DFT results

When Al3PAsSb (P3m1, #156) is calculated with PET-OMat-S (machine-learned potential), the V/N is 24.7 Å³ per atom.
We ran r2SCAN on CSiO4 (Imm2, #44) (pressurized to 7.5 GPa) and found that its V/N is 11.5 Å³ per atom.